Simulation summary

## amorphous Si3N4 with 4.3 NH2 and 4.3 NH per nm², reaction Ru(PhEt)(Et-chd) → Ru(PhEt)* + Et-chd (Ru(PhEt)(Et-chd) = (1-ethyl-1,4-cyclohexadiene)(ethylbenzene)ruthenium) at a full inhibitor layer of acetic acid (bound by AcOH + NH2* → C2H3O2* + NH3; 4.3 per nm²), less one molecule per cell,, 1.16 nm² cell
optB88-vdW//r²SCAN+rVV10 results
remark: not checked against measurements; its edge-sharing tetrahedra may be unusually reactive; one patch of a glass that a learned potential made; the separated products may be too high; the slab has a lower form
ΔE, separated reactants → separated products: 1.76 eV

## non-crystalline In–Ga–Zn oxide with [In]:[Ga]:[Zn] = 1:1:4, O atom (bonded to 4 Zn at 1.98 to 2.14 Å), melt-quench model no. 3, without defects
r2SCAN results
remark: such values missed their lab check; a learned potential made the glass
¹⁷O C_Q: -3.50 MHz
asymmetry η<sub>Q</sub> of the quadrupole coupling tensor: 0.52

## bare Mo(110), C atom (bonded to 3 H and C, and to Mo of the surface) of intact adsorbed acetylacetone (enol), coverage 0.89 per nm²
PBEsol ΔSCF on r²SCAN+rVV10 geometries results
remark: not checked against measurements
core-level C 1s binding-energy shift (relative to C bonded to 3 H and C in gaseous Hacac, 1.49 Å from its heavy neighbour, after adding the adsorbate-free surface's work function): -1.35 eV

## one F atom replacing one O atom in a-Ga<sub>2</sub>O<sub>3</sub>, former O site (4 × Ga, originally 1.86, 1.94, 2.05, 2.08 Å), E<sub>F</sub> at CB edge, vs. 1/2 F<sub>2</sub> and 1/2 O<sub>2</sub>
r2SCAN results
remark: a learned potential made the glass; not checked against measurements; one site in one model; the ion has left its site, so it's more like an interstitial near a neutral vacancy
formation energy in charge state -1: 0.53 eV

## amorphous InGaZnO4 (cooled at 270 K/ps), Zn atom (bonded to 4 O; 3.94 Å from the defect) at interstitial H (charge -1; as H on metal; nearest metals Zn at 1.6 Å, In at 1.8 Å, Ga at 2.5 Å, Zn at 3.0 Å and In at 3.2 Å)
r2SCAN results
remark: such values missed their lab check; a learned potential made the glass; usually not the lowest form at this charge
⁶⁷Zn quadrupole coupling constant (C_Q): 23.5 MHz
asymmetry η<sub>Q</sub> of the quadrupole coupling tensor: 0.46

## ferroelectric orthorhombic HfO<sub>2</sub>, Mn-for-Hf substitution
DD-RSH-CAM results
remark: this charge state isn't settled
shortest Mn–O separation, defect charge -1: 1.92 angstrom
off-centre displacement of the Mn atom at charge -1: 0.23 angstrom
shortest Mn–O separation, defect charge -2: 2.08 angstrom
off-centre displacement of the Mn atom at charge -2: 0.11 angstrom
shortest Mn–O separation, defect charge -3: 2.11 angstrom
off-centre displacement of the Mn atom at charge -3: 0.15 angstrom

## bare Ru(0001), reaction Hf(NMe2)4 → C8H23HfN4* + H* (by C-H scission; Hf(NMe2)4 = tetrakis(dimethylamido)hafnium) at a full inhibitor layer of 1,2,4-triazole (bound by triazole → C2H3N3*; 3.8 per nm²), less one molecule per cell,, 1.57 nm² cell
optB88-vdW//r²SCAN+rVV10 results
remark: not checked against measurements; an unconfirmed saddle
energy of the transition state with respect to the separated reactants: -0.34 eV
energy barrier with respect to the adsorbed state: 0.81 eV
transition-state energy difference between the inhibited and uninhibited surfaces (inhibited − uninhibited, each at its best site): 2.39 eV

## the second transition state in the aqueous cleavage of the Nb-N bond of NbO(OH)2-NHNbO(OH)2 (a cluster model of the oxidised surface of a nitride of Nb) by HF, 3 further explicit waters, etchant at 1 mol/L, a path on which the metal first binds the new group; at this point: Nb-N breaks and H transfer
B3LYP-D4/C-PCM results
interatomic distance r(Nb-N) for the bond to the departing group: 3.412 angstrom
absolute value of the imaginary frequency: 98 1/cm